1. 3C-SiC (space group F-43m) doped with 1.5×10²¹ cm⁻³ Sb occupying 3.12% of the C sites, periodic neutral impurities, r2SCAN lattice of the undoped host, spin-orbit coupling neglected: DFT (r2SCAN) (remark: the same calculation in HSE06 missed its lab check) optical m* for n-type carriers 0.368 m₀, bare free-carrier plasmon energy 2.38 eV
2. Re-substituted 2H-MoSe2 (P63/mmc, 2% of Mo replaced, N_Re = 3.2×10²⁰ cm⁻³), layered bulk crystal, periodic neutral dopants, pristine r2SCAN+rVV10 cell, no SOC: r2SCAN on r2SCAN+rVV10 geometries (remark: the same calculation in HSE06 missed its lab check; the sampled k-points may miss some valleys) optical m* for n-type carriers 0.686 m₀, bare free-carrier plasmon energy 0.806 eV
3. La-doped InGaZnO4 (R3m, 25% of Zn sites substituted, 3.1×10²¹ cm⁻³), gallium and zinc occupying different crystal layers, neutral dopant superlattice, r2SCAN cell parameters of the undoped host, SOC excluded: HSE06 on r2SCAN geometries (remark: this method missed its lab check) optical m* for n-type carriers 0.623 m₀, bare free-carrier plasmon energy 2.61 eV
4. ZnO (P63mc) with I on 6.25% of the O sites (2.6×10²¹ cm⁻³), periodic array of neutral dopants, at the undoped r2SCAN lattice, no spin-orbit coupling: TASK on r2SCAN geometries (remark: the same calculation in HSE06 missed its lab check; the mass is rough, as the band is strongly mixed) optical m* for n-type carriers 0.591 m₀, bare free-carrier plasmon energy 2.48 eV
5. ZnO:Br (P63mc, [Br] = 2.6×10²¹ cm⁻³, 6.25% of O sites), periodic neutral impurities, r2SCAN lattice of the undoped host, spin-orbit coupling neglected: DFT (r2SCAN) (remark: the same calculation in HSE06 missed its lab check) optical m* for n-type carriers 0.591 m₀, bare free-carrier plasmon energy 2.48 eV
6. 3C-SiC (F-43m) with N on 6.25% of the C sites (3.0×10²¹ cm⁻³), periodic array of neutral dopants, at the undoped r2SCAN lattice, no spin-orbit coupling: HSE06 on r2SCAN geometries (remark: this method missed its lab check) optical m* for n-type carriers 0.388 m₀, bare free-carrier plasmon energy 3.28 eV
7. 4H-SiC (space group P6₃mc) in which Sb replaces 2.78% of the C atoms (1.3×10²¹ cm⁻³), r2SCAN cell dimensions of the dopant-free crystal, periodic neutral dopants, h site 4-fold coordinated by Si, local point group 3m, spin-orbit effects excluded: DFT (r2SCAN) (remark: the same calculation in HSE06 missed its lab check; another form is close in energy, and other methods may prefer it) optical m* for n-type carriers 0.456 m₀, bare free-carrier plasmon energy 2.02 eV
8. SnO2 (P42/mnm) doped on the Sn site at an atomic ratio As/(As+Sn) of 4.17% (1.1×10²¹ cm⁻³), periodic neutral impurities, r2SCAN lattice of the undoped host, spin-orbit coupling neglected: HSE06 on r2SCAN geometries (remark: this method missed its lab check) optical m* for n-type carriers 0.393 m₀, bare free-carrier plasmon energy 2.01 eV
9. As-doped Ge (Fd-3m, 3.12 at.% substitutional As, 1.4×10²¹ cm⁻³), periodic dopants in charge state q = 0, undoped lattice parameters from r2SCAN, w/o SOC, CB edge taken as E_c(L): HSE06 on r2SCAN geometries (remark: this method missed its lab check; the sampled k-points may miss some valleys) optical m* for n-type carriers 0.203 m₀, bare free-carrier plasmon energy 3.05 eV